Calculated properties

1. MgCu2SiSe4 (space group #31): Meep, on r2SCAN with the gap of HSE06 wire-grid PER at 193 nm 36.2 dB, wire-grid polarizer transmittance at 193 nm 22 %
2. Al5As3Se3 (110) surface (space group #25): DFT-r2SCAN surface energy per unit area 0.86 J m-2
3. ZnCu2GeTe2S2 (110) surface (space group #1): r2SCAN+rVV10 (remark: may be polar) surface energy per unit area 0.59 J m-2
4. beta-Ga2O3 (space group C2/m): DFT-r2SCAN lattice thermal conductivity along the most conductive direction at 300 K (BTE, r2SCAN) 22.24 W/(m K)
5. PdIn6Sn2 intermetallic (space group #5): r2SCAN+rVV10 bulk modulus 47 GPa
6. Hf6NiAl2 (space group P-62m): DFT-r2SCAN ratio of the second-largest to the largest principal plasma energy 0.31, solar absorption efficiency of a flat surface 45 %, visible light transmittance of a film 10 nm thick 21 %, Q_LSP (−ε′/ε″) at 633 nm 0.00, R(633 nm) 52 %, polarised reflectance contrast ΔR at 633 nm 2 points
7. cubic germanium telluride (space group #225): a fit to the RPA's screening (on r2SCAN's bands) inverse screening radius 1.29 Å⁻¹
8. scandium iridium oxide (Sc3IrO) (space group #63): DFT-r2SCAN CIELAB a* − b* -8.8
9. Cu3BSe4 (space group #121): r2SCAN, harmonic minimum optical phonon frequency at q = 0 (r2SCAN, imaginary given as negative) 81 cm⁻¹, highest Γ-point phonon frequency without LO-TO splitting (r2SCAN) 546 cm⁻¹, lowest cell-doubling phonon frequency (r2SCAN, negative if imaginary) 58 cm⁻¹, softest unstable phonon frequency calculated with the r2SCAN functional (negative, or 0 if there is none) 0 cm⁻¹, highest frequency in the r²SCAN phonon dispersion 546 cm⁻¹, r²SCAN mean phonon frequency 203 cm⁻¹
10. Ag2CuCoO4 (space group P2/m): DFT-HSE06 highest Γ-point phonon frequency without LO–TO splitting (HSE06) 653 cm⁻¹, maximum IR mode intensity calculated with HSE06 1050 km/mol per formula unit, total IR intensity per unit volume (HSE06) 37.02 km/mol per Å³, HSE06-calculated ratio of the strongest infrared line's strength to the summed strength of all lines 31 %, HSE06 frequency of the most intense IR mode 545 cm⁻¹
11. strontium bismuth oxide (Sr5Bi3O) (space group #62): r2SCAN+rVV10 shear modulus 17 GPa, tensile modulus 44 GPa
12. sodium tantalum nitride (NaTaN2) (space group #227): DFT-HSE06 calculated min. direct gap 0.96 eV
13. CoSn2 (cobalt distannide) (space group #140), gap: HSE06, wavelength: 365, period: 100, width: 30, height: 150: r2SCAN, with independent particles film RI at 365 nm 4.17, extinction coefficient κ of the film at a wavelength of 365 nm 3.78
14. CrTiVTe4 (space group Cm), temperature: 300: DFT-HSE06 Γ_4ph/Γ_total of heat-carrying modes (300 K, BTE, HSE06) 14.3 %, thermal-conductivity-weighted median phonon mean free path at 300 K from HSE06 BTE calculations 16.4 nm
15. Hf2Zn intermetallic (space group #139): DFT-r2SCAN ħω_p (r²SCAN) 4.33 eV, r2SCAN square-wire resistivity ρ (w = 8 nm, T = 300 K) 37.8 μΩ-cm, r2SCAN electron-phonon resistivity at 77 K in the Ziman approximation 5.84 μΩ-cm, Drude relaxation time at 300 K (r2SCAN) 8.4 fs, temperature coefficient of the phonon-limited resistivity at 300 K in r2SCAN 0.350 % per K, r2SCAN electrical resistivity anisotropy ratio (max/min) 1.82
16. ordered Mg0.8Zn0.2Te (space group #160): DFT-HSE06 calculated min. direct gap 2.56 eV, calculated band gap including spin-orbit coupling 2.27 eV
17. GeSe2 (space group Ibam): HSE06+D3 ΔHf -0.25 eV atom⁻¹; vs experiment: GeSe2 (phase not stated): formation enthalpy -93.2 kJ/mol (298.15 K)
18. scandium iron silicide (ScFe10Si2) (space group #12): DFT-r2SCAN total magnetic moment per atom 1.81 Bohr magnetons per atom
19. calcium nickel fluoride (CaNi2F6) (space group #162): r2SCAN+U (remark: the magnetic order is undecided) total magnetic moment per atom 0.44 Bohr magnetons per atom
20. Al2GeS (space group #122): HSE06, on the structure from r2SCANh, of the electrons alone, at long wavelengths n_HSE06 2.944, optical birefringence from the HSE06 hybrid functional 0.080
21. BeAg2GeO4 (space group #82): strained cells' stresses (r2SCAN) P-wave modulus M as provided to AMSET 169 GPa
22. lanthanum zinc antimonide (La2ZnSb4) (space group #115): DFT-r2SCAN bulk modulus 60 GPa
23. BiSbTe3 (space group #11), temperature: 300: r2SCAN+rVV10 lattice thermal conductivity along the most conductive direction at 300 K (BTE, r2SCAN) 1.88 W/(m K), direction-averaged phonon thermal conductivity of the isotopically pure crystal at 300 K from the Boltzmann transport equation with r2SCAN 1.34 W/(m K), relative weight of four-phonon processes in the scattering of heat-conducting phonons at 300 K (r2SCAN Boltzmann transport) 7.2 %, phonon mean free path at 50% cumulative lattice thermal conductivity at 300 K (BTE, r2SCAN) 29.7 nm, κph,a (300 K, r2SCAN BTE) 1.58 W/(m K), lattice thermal conductivity along the b axis at 300 K (BTE, r2SCAN) 1.88 W/(m K); vs experiment: BiSbTe3 (R-3m): thermal conductivity 0.6 W/(m K) (single crystal, in the basal plane, 298 K, lattice part, p-type)
24. silver bismuth sulfide (AgBiS) (space group #62): r2SCAN+rVV10 cell volume per atom 27.6 Å³/atom